Q: What does RPBE//r²SCAN+rVV10 give for the etch step (*Si)SiF3 + HF(g) → *SiH + SiF4(g) (HF breaking the last Si-Si back bond; once the site has reacted with 2 HF) on Si(110) surface with each topmost Si atom bonded to one H atom (1.25 nm² surface cell) (remark: not checked against measurements; may include the relief of strain in an etched pit)?
A: The ΔE_rxn with reactants and products at infinite separation is -3.29 eV, the reaction energy from separated reactants to adsorbed products is -3.11 eV and the energy required to desorb the volatile reaction product is -0.19 eV.

Task: estimate the r²SCAN+rVV10 result for non-polar orthorhombic HfO2 (space group Pbcn) doped with 6.25 cat.% Pb and charge-balanced by oxygen vacancies on 3.12% of oxygen sites (0 GPa, Hf30Pb2O62 quasirandom supercell, single configuration).
Answer: Pb effective coordination number 5.0, d_mean(Pb), bond length 2.390 Å, Hf effective coordination number 5.7, d_mean(Hf), bond length 2.076 Å, O effective coordination number 2.8 and d_mean(O), bond length 2.081 Å

Q: What does r²SCAN give for an O atom (bonded to 2 In, 1 Ga and 1 Zn; 3.24 Å from the defect) at an O vacancy holding one H (charge +1; as H on metal; the missing O was bonded to 3 In and 1 Zn; nearest metals Zn at 2.0 Å, In at 2.0 Å, In at 2.7 Å, In at 3.1 Å and Ga at 3.3 Å) in amorphous InGaZnO4 cooled from the melt at 3 K/ps (remark: such values missed their lab check; a learned potential made the glass)?
A: The oxygen-17 quadrupolar coupling C_Q is 1.56 MHz and the EFG asymmetry parameter η is 0.51.

Q: What does ωB97M-V//r²SCAN+rVV10 give for the reaction Mg* + HfCl4(g) → [1 Hf in Mg's place, with 2 Cl adsorbed]* + MgCl2(g) at a top Mg atom (originally bonded to 5 O) on bare MgO(100) (1.41 nm² cell) (remark: not checked against measurements)?
A: The ΔE of the conversion reaction is -1.36 eV.

Task: estimate the PBEsol ΔSCF on r²SCAN+rVV10 geometries result for an N atom (in C4H11NSi; bonded to 2 C and Si; accepting an H bond from O) of the adsorbed product of the step O-SiH2(NEt2)* + H → O-SiH(NEt2)* + H2 (earlier: SiH2(NEt2)2 binds at O-H and loses NEt2 as HNEt2) on α-cristobalite SiO2(101) slab with single (Q3) silanols at a coverage of 4.9 nm⁻² (adsorbate coverage of 0.61 per nm²) (remark: not checked against measurements; the product may have lower forms).
Answer: core-level N 1s binding-energy shift (relative to N bonded to 2 C and Si in gaseous SiH2(NEt2)2) 0.82 eV

Task: estimate the LDA result for tetragonal (P42/nmc) HfO2 with Y on 3.12% of the cation sites and Nb on 3.12% of the cation sites (stress-free, one quasi-random Hf30YNbO64 cell) (remark: the same calculation in r2SCAN+rVV10 missed its lab check; functionals disagree widely).
Answer: tr(ε^S)/3 (static, relative) 53.3, smallest eigenvalue of the static εr tensor at zero strain change 19.2, middle principal static relative permittivity at fixed strain 66.2 and largest principal static dielectric constant at fixed strain 74.5

Task: estimate the RPBE//rev-vdW-DF2 result for Al(CH3)Cl2* dissociation to Al(CH3)Cl* + Cl* at the (0001) surface of ruthenium (remark: this method puts whole depositions too far uphill; a bond is so stretched that an adsorbate may be little more than its pieces).
Answer: energy of reaction with all species adsorbed separately -0.28 eV

Task: estimate the rev-vdW-DF2 result for Al(CH3CH(CH2)CH3)(Me-amd) adsorbed on Al/Rh-terminated RhAl(110) (Me-amd: N,N'-dimethylacetamidinate) (remark: this method missed its lab check).
Answer: ΔEf [Al(s), CH4(g), NH3(g), H2(g) reference] 3.75 eV

Q: What does r²SCAN ΔSCF on r²SCAN+rVV10 geometries give for a surface Ir atom (bonded to 9 Ir, and to Ga of the adsorbate; 1.2 Å below the adsorbate-free surface's top heavy atom; one of 2 alike) beside reacted GaEt3 (split into C2H5Ga (on Ir and O), C2H5 (on O) and C2H5 (on Ir)) on Ir(111), with a quarter layer of O in fcc hollows (2×2) (coverage 0.98 per nm²) (remark: its lab check passed, but had no case like this; other products may be lower)?
A: The Ir 4f7/2 XPS peak position on a Fermi-referenced binding-energy scale calibrated with one measured line is 60.44 eV, the Ir 4f7/2 binding energy shift relative to the substrate peak is -0.37 eV, the Ir 4f7/2 core-level shift excluding final-state screening, relative to the same line of the substrate is -0.46 eV and the final-state contribution to the Ir 4f7/2 core-level shift relative to the substrate peak is 0.09 eV.

Q: What does r²SCAN+rVV10 give for one Sc atom on free-standing graphene with a Stone-Wales defect (remark: not checked against measurements)?
A: The out-of-plane migration barrier through the layer from the landing site is 4.50 eV.

Task: estimate the r²SCAN on r²SCAN+rVV10 geometries result for a Hf atom (in Cl3Hf; bonded to 3 Cl, and to 3 O of the surface) of the adsorbed product of the step O-H* + HfCl4 → O-HfCl3* + HCl on OH-terminated m-HfO2(-111) (terminal OH: 2.3 nm⁻², bridging OH: 2.3 nm⁻²) (adsorbate coverage of 0.76 per nm²) (remark: the product may have lower forms).
Answer: initial-state Bader charge of Hf (no core hole) 2.51 e, Bader charge on Hf in the core-hole state, including the charge of the hole 2.57 e and adsorbate's uptake of Bader electrons in response to core ionisation (overstates the charge transfer) 0.48

Task: estimate the rev-vdW-DF2 result for HfCl4(ads) on TiN(111) with NH termination, one NH on every next nitrogen lattice site (1.08 intact molecules per nm²) (remark: not checked against measurements; an idealized termination).
Answer: adsorption energy (negative if bound) -1.31 eV